DFT results

Task: estimate the HSE06+BSE result for Na2LiPO4 (I-42m, No. 121).
Answer: E_B of the lowest-lying direct exciton 1.472 eV and real part of the complex refractive index at 589 nm with excitonic effects 1.595

Task: estimate the vdW-DF3-opt2 result for Ag2HgSnS3Te (Cm, No. 8) (remark: doubtful: it includes the strain energy of another functional's geometry).
Answer: formation energy per atom -0.22 eV per atom

Task: estimate the r²SCAN result for CaAl2O4 (Cmcm, No. 63).
Answer: m_e* 0.40 m_e

Q: What does PBEsol give for LuInS2 (R3m, No. 160) (lattice fixed to that of LuInSe2)?
A: The lowest q = 0 optical phonon frequency ν_opt (minus sign if imaginary) is 34.64 cm⁻¹, the direction-averaged optical dielectric constant is 8.235 and the polarization-averaged long-wavelength refractive index is 2.870.

Task: estimate the MACE-MPA-0 (machine-learned potential) result for B8 MgTe (under biaxial strain of +1.5% in the (11-20) plane).
Answer: elastic strain energy 3.309 meV atom⁻¹ and average in-plane normal stress (+ tensile, − compressive) 1.296 GPa

Task: estimate the optB88-vdW result for LaNiGa3 (I4mm, No. 107).
Answer: average DOS within approximately ±0.2 eV of the Fermi level 0.503 states/eV per atom

Q: What does PBEsol give for HfMnRuRh (F-43m, No. 216)?
A: The calculated E_gap is 0.00 eV.

Task: estimate the SevenNet-0 (machine-learned potential) result for CaMoB4 (P6/mmm, No. 191).
Answer: bulk modulus B_0 154 GPa

Task: estimate the MGGAC result for Rb4AuI2Cl (P2/m) (remark: doubtful).
Answer: hole effective mass (harmonic mean over directions) 2.301 m_e

Task: estimate the PBEsol result for ScTaTiFe3 (I4/mmm).
Answer: calculated E_gap 0.00 eV

Task: estimate the PET-OMat-S (machine-learned potential) result for VPd (P4/mmm).
Answer: second-order elastic constant C44 113.7 GPa, Poisson's ratio ν_H in the Hill approximation 0.283, polycrystalline P-wave velocity 5.770 km/s, transverse acoustic velocity v_T in polycrystalline form 3.173 km/s and Debye temperature (elastic) 435.1 K

Task: estimate the r²SCAN result for Zr3PdAu5Al3 (Imm2, No. 44).
Answer: average distance from Pd to its 8 nearest neighbors 2.846 angstrom